PBE0-D3(BJ)//ωB97X-D3(BJ) predicts that the gas-phase dissociative ionization e⁻ + Zr(OEt)4 → Zr(OEt)3⁺ + OEt + 2 e⁻ (remark: not checked against measurements; a structure keeps a stray imaginary mode) has a 0 K thermochemical threshold energy of 10.35 eV. r2SCAN+rVV10 gives the band of the Al-N stretch of NH2 bonded to Al (mixed with the motion of the slab's own bonds; 2 modes per cell) at the reacting site before the step N-H* + SiMe3(NMe2) → N-SiMe3* + HNMe2 on AlN(10-10) passivated with one NH2 group on every outermost Al and one H atom on every outermost N (lateral cell size 0.9 nm²) (remark: not checked against measurements) an IR intensity per cell with the field normal to the surface of 45 km/mol. ωB97X-D3(BJ) predicts that gaseous SiI(OMe)3⁻ (doublet, anion of: iodotrimethoxysilane) (remark: the ion is at best metastable) has a Si–I separation of 2.985 Å, a smallest silicon–oxygen internuclear separation (central atom to ligand) of 1.670 Å, a longest Si(center)–O(ligand) distance of 1.691 Å, a minimum I-Si-O angle of 95 °, a widest angle at silicon between Si–I and Si–O bonds of 150 ° and a minimum bond angle θ(O–Si–O) of 101 °. RPBE-D3//r2SCAN+rVV10 gives NH2 on Cl-terminated Si0.5Ge0.5(100)-(2×1), with one Cl per dimer atom (coverage 0.82 per nm², reacted: its N on 1 Ge and 1 Si, inserted into a surface bond, and in the surface 1 Ge-Si bond opened) (remark: not checked against measurements; electrons probably enter the slab's conduction band, so it's sensitive to the cell and method; one random arrangement of the alloy; other products may be lower) an adsorption energy of the reacted state relative to the gas-phase molecule (negative if exothermic) of -1.96 eV. ωB97X-D3(BJ) gives gaseous BaMe⁺ (singlet, cation of: methylbarium) a net atomic charge of barium in the Hirshfeld scheme of 1.35 e and a Hirshfeld charge on the CH₃ ligand of -0.35 e. r2SCAN+rVV10 predicts that originally bare MgO(100) in which 11.4 O per nm² were replaced by 2 F apiece (lateral cell area of 1.41 nm²) (remark: a rebuilt layer, which a real surface needn't reach; the slab may be too thin) has a surface-modification-induced change in vacuum level relative to the electrostatic potential at the slab center of 1.04 eV. optB88-vdW//rev-vdW-DF2 predicts that the reaction Ru(C2H5)Cp(CO)2* + H* → RuCp(CO)2* + C2H6* on Ru(0001) (remark: the same calculation in rev-vdW-DF2 missed its lab check) has an activation barrier with respect to the separately adsorbed reactants of 1.12 eV. r2SCAN on HSE06 geometries predicts that a complex of an Al substitutional and a B substitutional in c-Si (charge -1, spin 1/2, about C3v symmetry, nucleus: B with 3 Si at 2.04 Å and 1 Al at 2.28 Å, part of the defect and with the most spin) (remark: probably depends on the cell's size) has a ¹¹B quadrupolar coupling constant CQ of 0.63 MHz and a spin density integrated over the atom's Voronoi cell of 0.198 electrons. scalar-relativistic CCSD(T) predicts that an isolated Ne⁰–In⁰ atom pair (lowest state found, referenced to the free atoms) (remark: not checked against measurements) has a pair interaction energy at an interatomic distance of 0.5 Å of 974.6 eV, a pair interaction energy at an interatomic distance of 0.6 Å of 551.0 eV, a pair interaction energy at an interatomic distance of 0.7 Å of 330.3 eV, a pair interaction energy at an interatomic distance of 0.8 Å of 208.5 eV, a pair interaction energy at an interatomic distance of 0.9 Å of 136.4 eV and a pair interaction energy at an interatomic distance of 1 Å of 88.88 eV. r²SCAN predicts that an O atom (bonded to 1 Ga and 3 Zn; 3.20 Å from the defect) at an O vacancy holding one H (charge -1; as H on metal; the missing O was bonded to 1 Ga and 2 Zn; nearest metals Zn at 1.8 Å, Zn at 2.1 Å, Zn at 2.7 Å, Zn at 2.7 Å and Ga at 2.9 Å) in amorphous Ga-Zn-O with Ga:Zn = 1:5 (remark: not checked against measurements; a learned potential made the glass; metals trap two of the electrons, and in HSE06 such forms are almost never as stable as charge +1; without the cell's charged background, about 0.2 eV higher per unit of positive charge; with the core hole its sign may differ) has an O 1s BE shift (initial state only) vs. mean O BE of the defect-free film of 0.38 eV and an initial-state O 1s core-level shift (CLS) from the same atom's binding energy in the pristine structure of -0.16 eV. PBEsol ΔSCF on r2SCAN+rVV10 geometries predicts that a C atom (bonded to 2 H and 2 C; one of 2 alike) of intact adsorbed BuSH on adsorbate-free Mo (110) facet (surface concentration Γ = 0.89 nm⁻²) (remark: its lab check passed, but had no case like this; at best metastable, as a reacted form is lower; the hole is probably overscreened in this small cell; a charge-transfer final state, so the main line may lie higher) has a C 1s core-level binding energy (CLBE, Fermi-level reference, aligned to one measured peak) of 285.12 eV. ωB97M-V//ωB97X-D3(BJ) predicts that the gas-phase dissociative electron attachment e⁻ + Hf(NMe2)(OMe) → Hf(OMe) + NMe2⁻ (remark: not checked against measurements) has a 0 K thermochemical threshold energy of 3.35 eV.